Calculated properties

At the r²SCAN+rVV10 level, the (001) surface of orthorhombic AuBa$_{3}$O$_{4}$ [No. 51] shows a surface energy of 0.80 J/m^2.
At the r2SCAN meta-GGA level, the (01$\bar{1}$3) surface of trigonal CuN$_{4}$ScTi$_{2}$ [No. 164] shows a surface energy of 1.46 J/m^2.